crystal	case	functional	remark	local cation–anion polar displacement normal to the interface at cation plane 1 [Å]	local cation–anion polar displacement normal to the interface at cation plane 2 [Å]	local cation–anion polar displacement normal to the interface at cation plane 3 [Å]	local cation–anion polar displacement normal to the interface at cation plane 4 [Å]	local cation–anion polar displacement normal to the interface at cation plane 5 [Å]	local cation–anion polar displacement normal to the interface at cation plane 6 [Å]
short-circuited Rh(111)/Hf0.5Zr0.5O2(111)/Rh(111) capacitor with the film in the ferroelectric Pca2_1 phase	6 cation planes thick, ordered alloy, fcc Rh strained to fit the film, abrupt single-domain model, polarization counted from cubic fluorite, with 1/2 F added for each outermost cation at its top interface, polarized toward the top interface, planes counted from the interface that the polarization points away from	r2SCAN+rVV10	not checked against measurements; the film became distorted at an interface	0.17	0.20	0.20	0.20	0.22	0.26
short-circuited Ti(0001)/wurtzite Al0.86B0.14N(0001)/Ti(0001) capacitor	8 ML (cation planes), minority cation in zigzag chains, hcp Ti strained in-plane to the film, single domain, plane index counted from the interface P points away from	r2SCAN+rVV10	not checked against measurements; an electrode reconstructed; an interface reacted	1.02	0.55	0.56	0.56	0.56	0.56
MFM capacitor of tetragonal (P4mm) PbZr0.5Ti0.5O3 (001) with its Ni-terminated NiAl(001) top and bottom electrodes shorted	17 cation planes thick, ending in PbO, ordered alloy, CsCl-type NiAl strained to fit the film, abrupt single-domain model, planes counted from the interface that the polarization points away from	r2SCAN+rVV10	not checked against measurements	0.50	0.29	0.46	0.33	0.45	0.34
short-circuited Ru(0001)/wurtzite Al0.67Sc0.33N(0001)/Ru(0001) capacitor	8 cation planes thick, ordered alloy with zigzag chains of the rarer cation, hcp Ru strained to fit the film, abrupt single-domain model, with 1/3 N added for each outermost cation at its top interface, polarized away from the top interface, planes counted from the interface that the polarization points away from	r2SCAN+rVV10	not checked against measurements	0.47	0.49	0.49	0.50	0.50	0.49
a shorted capacitor of polar (Pca21) Hf0.5Zr0.5O2 (111) between Pt(111) electrodes	6 cation planes thick, ordered alloy, fcc Pt strained to fit the film, abrupt single-domain model, polarization counted from cubic fluorite, with Nb in place of all the outermost cations and 1/2 O added for each outermost cation at its top interface, polarized toward the top interface, planes counted from the interface that the polarization points away from	r2SCAN+rVV10	not checked against measurements; an electrode reconstructed; the film became distorted at an interface	0.12	0.17	0.16	0.17	0.18	0.41
wurtzite Al0.67Sc0.33N(0001) film sandwiched between two Pt(111) electrodes under short-circuit boundary conditions	8 cation planes thick, ordered alloy with zigzag chains of the rarer cation, fcc Pt strained to fit the film, abrupt single-domain model, with Sc in place of all the outermost cations at its top interface, polarized toward the top interface, planes counted from the interface that the polarization points away from	r2SCAN+rVV10	not checked against measurements	0.46	0.54	0.54	0.53	0.53	0.53
short-circuited TiN(111)/AlN(0001)/TiN(111) capacitor with a wurtzite film and Ti-terminated electrodes	8 cation planes thick, rock-salt TiN strained to fit the film, abrupt single-domain model, with 2/3 N added for each outermost cation at its top interface, polarized toward the top interface, planes counted from the interface that the polarization points away from	r2SCAN+rVV10	not checked against measurements	0.59	0.60	0.60	0.60	0.60	0.60
short-circuited TiN(111)/Al0.67Sc0.33N(0001)/TiN(111) capacitor with a wurtzite film and Ti-terminated electrodes	8 cation planes thick, ordered alloy with zigzag chains of the rarer cation, rock-salt TiN strained to fit the film, single domain, with Ga in place of all the outermost cations at its top interface, polarized away from the top interface, planes counted from the interface that the polarization points away from	r2SCAN+rVV10	not checked against measurements; the electrode is strained by up to 5.6%; an interface reacted	0.87	0.56	0.58	0.58	0.58	0.58
short-circuited ZrN(111)/Zn0.67Mg0.33O(0001)/ZrN(111) capacitor with a wurtzite film and Zr-terminated electrodes	8 cation planes, ordered alloy, rarer cation in zigzag chains, ZrN (rock salt) strained to fit, one domain, plane index increasing along P from the interface it points away from	r2SCAN+rVV10	not checked against measurements; an interface reacted	2.12	0.59	0.59	0.58	0.58	0.57
wurtzite AlN(0001) film sandwiched between two Al(111) electrodes under short-circuit boundary conditions	8 cation planes thick, fcc Al strained to fit the film, abrupt single-domain model, polarized from bottom to top, with one N vacancy in the layer of cation plane 2 from the bottom, one per 58 Å², neutral cell, planes counted from the interface that the polarization points away from	r2SCAN+rVV10	not checked against measurements; an electrode reconstructed	0.51	0.58	0.60	0.60	0.60	0.60
a shorted capacitor of polar (Pca21) ZrO2 (111) between Ag(111) electrodes	6 cation planes thick, fcc Ag strained to fit the film, abrupt single-domain model, polarization counted from cubic fluorite, planes counted from the interface that the polarization points away from	r2SCAN+rVV10	not checked against measurements; the electrode is strained by up to 6.2%	0.14	0.15	0.15	0.15	0.14	0.16